rocksalt CaTe
functional: DFT (LDA)
shear modulus (VRH average): 27.98 GPa
Young's modulus (Voigt–Reuss–Hill average): 69.47 GPa
c11: 105.9 GPa
c12: 14.18 GPa
c44: 19.88 GPa
ν_H: 0.241

AsBr4Fr2I [#107]
functional: PET-MAD-S 1.6 (machine-learned potential)
shear modulus (VRH average): 5.28 GPa
Young's modulus (Voigt–Reuss–Hill average): 13.86 GPa
c11: 16.25 GPa
c12: 9.07 GPa
c13: 10.94 GPa
c33: 16.35 GPa

AlCu3Ni2O6 [#12]
functional: PET-OMat-S (machine-learned potential)
shear modulus (VRH average): 54.37 GPa
Young's modulus (Voigt–Reuss–Hill average): 144.4 GPa
maximum zone-centre vibrational frequency of the computational cell: 699.2 cm^-1
alloy formation enthalpy from the R-3m parent compounds CuNiO2 and CuAlO2: -13.44 meV atom⁻¹
ν_H: 0.328
longitudinal acoustic velocity (polycrystalline average): 6.204 km s⁻¹

Al4N3P [#215]
functional: DFT-PBEsol
shear modulus (VRH average): 82.24 GPa
Young's modulus (Voigt–Reuss–Hill average): 209.8 GPa
c11: 224.5 GPa
c12: 121.4 GPa
c44: 112.5 GPa
ν_H: 0.276

BaHfO8V2 [#164]
functional: DFT-PBEsol
shear modulus (VRH average): 28.35 GPa
Young's modulus (Voigt–Reuss–Hill average): 74.98 GPa
c11: 131.6 GPa
c12: 68.01 GPa
c13: 37.76 GPa

Mg5Zr3 [#139]
functional: PET-OMAD-S (machine-learned potential)
shear modulus (VRH average): 28.26 GPa
Young's modulus (Voigt–Reuss–Hill average): 73.29 GPa
c11: 76.65 GPa
c12: 53.91 GPa
c13: 49.06 GPa
c33: 83.75 GPa

AlMo3W2 [#123]
functional: PET-OMat-S (machine-learned potential)
shear modulus (VRH average): 85.14 GPa
Young's modulus (Voigt–Reuss–Hill average): 226.8 GPa
c11: 347.9 GPa
c12: 168.6 GPa
c13: 175.6 GPa
c33: 293.4 GPa

Bi2InP2Tl3 [#5]
functional: MACE-MPA-0 (machine-learned potential)
shear modulus (VRH average): 10.53 GPa
Young's modulus (Voigt–Reuss–Hill average): 28.87 GPa
maximum zone-centre vibrational frequency of the computational cell: 271.6 cm^-1
alloy formation enthalpy from the I-42d parent compounds In2PBi and Tl2PBi: -6.845 meV atom⁻¹
ν_H: 0.371
longitudinal acoustic velocity (polycrystalline average): 2.628 km s⁻¹

stannite-type Cu2Se4SiZn
functional: DFT-PBEsol
shear modulus (VRH average): 29.97 GPa
Young's modulus (Voigt–Reuss–Hill average): 79.17 GPa
c11: 99.13 GPa
c12: 60.58 GPa
c13: 61.40 GPa

Cr3V [#225]
functional: PET-OMAD-S (machine-learned potential)
shear modulus (VRH average): 71.40 GPa
Young's modulus (Voigt–Reuss–Hill average): 194.1 GPa
c11: 398.9 GPa
c12: 144.2 GPa
c44: 47.48 GPa
ν_H: 0.359

Sr2ScO4 [I4/mmm]
functional: DFT-HSE06
shear modulus (VRH average): 53.22 GPa
Young's modulus (Voigt–Reuss–Hill average): 137.4 GPa
c11: 199.8 GPa
c12: 55.36 GPa
c13: 61.46 GPa
c33: 231.8 GPa

AlAuIn2O6 [#2]
functional: DFT-PBEsol
shear modulus (VRH average): 72.83 GPa
Young's modulus (Voigt–Reuss–Hill average): 191.6 GPa
ν_H: 0.315
longitudinal acoustic velocity (polycrystalline average): 5.771 km s⁻¹
shear sound speed (polycrystalline): 2.998 km s⁻¹

AgCuIn2Te4 [#121]
functional: DFT (LDA)
shear modulus (VRH average): 17.91 GPa
Young's modulus (Voigt–Reuss–Hill average): 48.49 GPa
c11: 70.26 GPa
c12: 47.28 GPa
c13: 48.16 GPa
c33: 69.70 GPa

MoNbP3Zr [#146]
functional: PET-MAD-S 1.6 (machine-learned potential)
shear modulus (VRH average): 112.8 GPa
Young's modulus (Voigt–Reuss–Hill average): 272.8 GPa
c11: 245.7 GPa
c12: 83.19 GPa
c13: 106.2 GPa
c33: 353.9 GPa

As3Ga7Sb4 [#160]
functional: DFT-PBEsol
shear modulus (VRH average): 33.42 GPa
Young's modulus (Voigt–Reuss–Hill average): 83.91 GPa
c11: 105.6 GPa
c12: 36.35 GPa
c13: 28.62 GPa
c33: 116.5 GPa

IMgSbSe2 [#12]
functional: MACE-MPA-0 (machine-learned potential)
shear modulus (VRH average): 16.62 GPa
Young's modulus (Voigt–Reuss–Hill average): 40.71 GPa
ν_H: 0.225
longitudinal acoustic velocity (polycrystalline average): 3.074 km s⁻¹
shear sound speed (polycrystalline): 1.832 km s⁻¹
elastic Debye temperature θ_D: 196.8 K

BrI3InKRb2 [#6]
functional: DFT-PBEsol
shear modulus (VRH average): 5.87 GPa
Young's modulus (Voigt–Reuss–Hill average): 15.36 GPa
maximum zone-centre vibrational frequency of the computational cell: 116.7 cm^-1
alloy formation enthalpy from the P2/m parent compounds Rb2KInBr4 and Rb2KInI4: 3.036 meV atom⁻¹
ν_H: 0.308
longitudinal acoustic velocity (polycrystalline average): 2.362 km s⁻¹

Al2In5P7 [#160]
functional: PET-OMat-S (machine-learned potential)
shear modulus (VRH average): 34.61 GPa
Young's modulus (Voigt–Reuss–Hill average): 88.06 GPa
c11: 116.1 GPa
c12: 41.67 GPa
c13: 33.66 GPa
c33: 129.0 GPa

WMoCuAl9 [P312]
functional: MACE-MPA-0 (machine-learned potential)
shear modulus (VRH average): 70.57 GPa
Young's modulus (Voigt–Reuss–Hill average): 182.1 GPa
c11: 221.4 GPa
c12: 106.0 GPa
c13: 91.75 GPa
c33: 285.9 GPa

Cd3Hg2S7Zn2 [#160]
functional: PET-OMat-S (machine-learned potential)
shear modulus (VRH average): 19.44 GPa
Young's modulus (Voigt–Reuss–Hill average): 52.12 GPa
c11: 82.76 GPa
c12: 39.24 GPa
c13: 36.99 GPa
c33: 99.82 GPa

ordered W0.5Mo0.5O3 [#160]
functional: MACE-MPA-0 (machine-learned potential)
shear modulus (VRH average): 40.98 GPa
Young's modulus (Voigt–Reuss–Hill average): 109.9 GPa
c11: 193.1 GPa
c12: 88.49 GPa
c13: 78.38 GPa
c33: 163.3 GPa

Al2Ga3Sc [#164]
functional: MACE-MPA-0 (machine-learned potential)
remark: doubtful: it relaxed to a cell whose proportions differ from the given one's by over 8%
shear modulus (VRH average): 17.48 GPa
Young's modulus (Voigt–Reuss–Hill average): 48.35 GPa
c11: 94.72 GPa
c12: 71.80 GPa
c13: 42.06 GPa
c33: 119.4 GPa

Ga2SeSi [#122]
functional: SevenNet-l3i5 (machine-learned potential)
shear modulus (VRH average): 19.07 GPa
Young's modulus (Voigt–Reuss–Hill average): 51.80 GPa
c11: 83.66 GPa
c12: 54.49 GPa
c13: 48.27 GPa
c33: 79.90 GPa

K3BiSe4 [Cmmm]
functional: DFT-PBEsol
shear modulus (VRH average): 9.60 GPa
Young's modulus (Voigt–Reuss–Hill average): 25.27 GPa
ν_H: 0.316
longitudinal acoustic velocity (polycrystalline average): 2.855 km s⁻¹
shear sound speed (polycrystalline): 1.479 km s⁻¹
elastic Debye temperature θ_D: 158.0 K

LiNi4Sb [#12]
functional: DFT-HSE06
shear modulus (VRH average): 50.77 GPa
Young's modulus (Voigt–Reuss–Hill average): 136.6 GPa
ν_H: 0.345
longitudinal acoustic velocity (polycrystalline average): 5.065 km s⁻¹
shear sound speed (polycrystalline): 2.462 km s⁻¹
elastic Debye temperature θ_D: 359.6 K

Nb2RuAl3 [R-3m]
functional: PET-OMAD-S (machine-learned potential)
shear modulus (VRH average): 86.69 GPa
Young's modulus (Voigt–Reuss–Hill average): 220.6 GPa
c11: 266.4 GPa
c12: 94.26 GPa
c13: 117.5 GPa
c33: 262.9 GPa

Bi4Lu4Pd3Pt [#215]
functional: DFT-HSE06
shear modulus (VRH average): 43.81 GPa
Young's modulus (Voigt–Reuss–Hill average): 113.3 GPa
c11: 142.2 GPa
c12: 65.80 GPa
c44: 48.02 GPa
ν_H: 0.293

Cl6InLuTl2 [#146]
functional: PET-OMat-S (machine-learned potential)
shear modulus (VRH average): 4.07 GPa
Young's modulus (Voigt–Reuss–Hill average): 11.16 GPa
c11: 24.63 GPa
c12: 17.23 GPa
c13: 11.87 GPa
c33: 13.14 GPa

CuPd3Ni4 [R-3m]
functional: EAM (force field)
shear modulus (VRH average): 47.79 GPa
Young's modulus (Voigt–Reuss–Hill average): 128.8 GPa
c11: 218.1 GPa
c12: 106.0 GPa
c13: 92.49 GPa
c33: 245.2 GPa

AlRhRuTi [#99]
functional: DFT-PBEsol
shear modulus (VRH average): 108.2 GPa
Young's modulus (Voigt–Reuss–Hill average): 279.2 GPa
c11: 348.3 GPa
c12: 177.6 GPa
c13: 135.3 GPa
c33: 400.6 GPa

AlBeInS4 [#82]
functional: DFT-PBEsol
shear modulus (VRH average): 28.60 GPa
Young's modulus (Voigt–Reuss–Hill average): 72.34 GPa
c11: 75.33 GPa
c12: 36.36 GPa
c13: 41.43 GPa
c33: 72.19 GPa

Cu2Ti3 [#139]
functional: PET-OMAD-S (machine-learned potential)
shear modulus (VRH average): 50.43 GPa
Young's modulus (Voigt–Reuss–Hill average): 133.0 GPa
c11: 157.1 GPa
c12: 120.6 GPa
c13: 93.94 GPa
c33: 168.6 GPa